Computed values

Task: estimate the r²SCAN+rVV10 result for IO4PbW [C2/m].
Answer: per-atom electron population of the occupied O(2p) states 4.8, O 2p-band center vs. VBM (occupied states) -2.63 eV, per-atom electron population of the occupied I(5p) states 4.9 and I 5p-band center vs. VBM (occupied states) -1.74 eV

Q: What does r²SCAN+rVV10 give for Ta3Se8Br6 [P-1]?
A: The per-atom electron population of the occupied Ta(5d) states is 3.7, the per-atom electron population of the occupied Se(4p) states is 4.1, the normalized first moment of the occupied Se 4p projected density of states about EF is -3.74 eV, the per-atom electron population of the occupied Br(4p) states is 5.3 and the normalized first moment of the occupied Br 4p projected density of states about EF is -3.06 eV.

Q: What does r²SCAN+rVV10 give for C21H16O [P-1]?
A: The per-atom electron population of the occupied C(2p) states is 2.8, the C 2p-band center vs. VBM (occupied states) is -5.05 eV, the per-atom electron population of the occupied H(1s) states is 0.7, the H 1s-band center vs. VBM (occupied states) is -5.98 eV, the per-atom electron population of the occupied O(2p) states is 4.1 and the O 2p-band center vs. VBM (occupied states) is -5.78 eV.

Q: What does DFT-r2SCAN give for Hf2ScSn [Cmcm]?
A: The per-atom electron population of the occupied Sc(3d) states is 1.7, the normalized first moment of the occupied Sc 3d projected density of states about EF is -1.62 eV, the per-atom electron population of the occupied Hf(5d) states is 3.1, the normalized first moment of the occupied Hf 5d projected density of states about EF is -1.69 eV, the per-atom electron population of the occupied Sn(5s) states is 1.4 and the normalized first moment of the occupied Sn 5s projected density of states about EF is -7.73 eV.

Task: estimate the DFT-r2SCAN result for Cs4F6Rb [R-3c].
Answer: per-atom electron population of the occupied Cs(5p) states 5.9, Cs 5p-band center vs. VBM (occupied states) -4.99 eV, per-atom electron population of the occupied Rb(4p) states 6.0, Rb 4p-band center vs. VBM (occupied states) -7.30 eV, per-atom electron population of the occupied F(2p) states 5.7 and F 2p-band center vs. VBM (occupied states) -0.57 eV

Q: What does DFT-r2SCAN give for CsSn4O8 [I4/m]?
A: The per-atom electron population of the occupied Cs(5p) states is 5.9, the normalized first moment of the occupied Cs 5p projected density of states about EF is -10.41 eV, the per-atom electron population of the occupied Sn(5s) states is 0.8, the normalized first moment of the occupied Sn 5s projected density of states about EF is -9.45 eV, the per-atom electron population of the occupied Sn(5p) states is 0.9 and the normalized first moment of the occupied Sn 5p projected density of states about EF is -7.38 eV.

Task: estimate the DFT-r2SCAN result for Y3Al2Ge4 [C2/m].
Answer: per-atom electron population of the occupied Ge(4p) states 3.1 and normalized first moment of the occupied Ge 4p projected density of states about EF -2.95 eV

Q: What does DFT-r2SCAN give for CuIn5Pd6 [Immm]?
A: The per-atom electron population of the occupied Pd(4d) states is 9.4, the normalized first moment of the occupied Pd 4d projected density of states about EF is -3.26 eV, the per-atom electron population of the occupied Cu(3d) states is 9.8, the normalized first moment of the occupied Cu 3d projected density of states about EF is -2.26 eV, the per-atom electron population of the occupied In(5s) states is 1.0 and the normalized first moment of the occupied In 5s projected density of states about EF is -6.73 eV.

Q: What does DFT-r2SCAN give for Mn4Nb5W [P4/mmm]?
A: The per-atom electron population of the occupied Nb(4d) states is 4.3, the normalized first moment of the occupied Nb 4d projected density of states about EF is -2.62 eV, the per-atom electron population of the occupied W(5d) states is 5.0, the normalized first moment of the occupied W 5d projected density of states about EF is -2.31 eV, the per-atom electron population of the occupied Mn(3d) states is 5.9 and the normalized first moment of the occupied Mn 3d projected density of states about EF is -1.79 eV.

Task: estimate the DFT-r2SCAN result for IrO6SnSr2 [P21/c].
Answer: per-atom electron population of the occupied O(2p) states 5.1 and O 2p-band center vs. VBM (occupied states) -3.72 eV

Q: What does r²SCAN+rVV10 give for AsHg [R-3m]?
A: The per-atom electron population of the occupied Hg(5d) states is 10, the Hg 5d-band center vs. VBM (occupied states) is -6.17 eV, the per-atom electron population of the occupied As(4s) states is 1.8, the As 4s-band center vs. VBM (occupied states) is -10.61 eV, the per-atom electron population of the occupied As(4p) states is 3.2 and the As 4p-band center vs. VBM (occupied states) is -3.72 eV.

Task: estimate the DFT-r2SCAN result for Au2Gd2In3IrY [Amm2].
Answer: per-atom electron population of the occupied Ir(5d) states 8.1, normalized first moment of the occupied Ir 5d projected density of states about EF -2.31 eV, per-atom electron population of the occupied Au(5d) states 9.5, normalized first moment of the occupied Au 5d projected density of states about EF -5.10 eV, per-atom electron population of the occupied In(5s) states 1.2 and normalized first moment of the occupied In 5s projected density of states about EF -5.86 eV

Q: What does r²SCAN+rVV10 give for Bi2Ge3S6 [R3m]?
A: The per-atom electron population of the occupied Bi(6s) states is 2.0, the normalized first moment of the occupied Bi 6s projected density of states about EF is -11.46 eV, the per-atom electron population of the occupied Bi(6p) states is 2.3, the per-atom electron population of the occupied Ge(4s) states is 1.8, the normalized first moment of the occupied Ge 4s projected density of states about EF is -7.12 eV and the per-atom electron population of the occupied Ge(4p) states is 1.9.

Q: What does r²SCAN+rVV10 give for La2SSe2 [Ibam]?
A: The per-atom electron population of the occupied La(5d) states is 1.7, the per-atom electron population of the occupied La(4f) states is 0.2, the La 4f-band center vs. VBM (occupied states) is -1.68 eV, the per-atom electron population of the occupied Se(4p) states is 4.7, the Se 4p-band center vs. VBM (occupied states) is -2.11 eV and the per-atom electron population of the occupied S(3p) states is 4.6.

Task: estimate the DFT-r2SCAN result for CsKSnZn [P21/m].
Answer: per-atom electron population of the occupied Sn(5s) states 1.7, Sn 5s-band center vs. VBM (occupied states) -6.68 eV, per-atom electron population of the occupied Sn(5p) states 4.1 and Sn 5p-band center vs. VBM (occupied states) -1.30 eV

Task: estimate the r²SCAN+U result for A-site-ordered perovskite Cu3Fe4O12Pr.
Answer: per-atom electron population of the occupied O(2p) states 5.0 and O 2p-band center vs. VBM (occupied states) -2.89 eV